Computed values

GdMgPd (P-62m)
functional: DFT (r2SCAN)
EFG Vzz (Gd): 3.52 ×10²¹ V/m²
Gd-site field-gradient asymmetry parameter: 0.08
magnitude of the Gd quadrupole coupling constant: 108 MHz
highest NQR transition frequency for Gd: 54.1 MHz
EFG Vzz (Mg): 0.43 ×10²¹ V/m²
Mg-site field-gradient asymmetry parameter: 0.73

BaSrPt (No. 156)
functional: r2SCAN+rVV10
mean Bader charge on barium atoms: 0.94 e
mean Bader charge on strontium atoms: 0.91 e
mean Bader charge on platinum atoms: -1.85 e